DFT results

Compound, Symmetry, Theory, Result
bismuth zinc indium fluoride BiZnInF6, P312, r2SCAN, F-site Vzz -5.28 ×10²¹ V/m²; quadrupole asymmetry parameter for fluorine 0.79
C11H8Cl4N3ORe, P-1, r2SCAN+rVV10 shifted to the HSE06 gap, "index of refraction at 26° to the a-axis for a wavelength of 589 nm 1.90; refractive index (589 nm, 46° from c) 2.76; n (λ = 589 nm, E at 26° to b) 2.92"